lead nickel tungstate (Fm-3m), +2% uniaxial strain parallel to [001]
functional: LAK
magnetic moment: 0.20 μB per atom